We ran r2SCAN+rVV10 on glassy Ge0.52Zr0.3Ti0.18O2 (remark: a learned potential made the glass) and found that its material density is 4.398 g cm⁻³, its Young's modulus of elasticity is 82.8 GPa, its average cation CN is 4.95, its mean bond distance is 1.923 Å and its ΔE_form is -2.56 eV/atom. When glassy La0.56Hf0.44OxNy (N/(N+O) = 0.13) is calculated with r2SCAN+rVV10 (remark: a learned potential made the glass), the material density is 7.536 g cm⁻³, the Young's modulus of elasticity is 97.2 GPa, the average cation CN is 6.29, the mean bond distance is 2.334 Å and the ΔE_form is -3.45 eV/atom.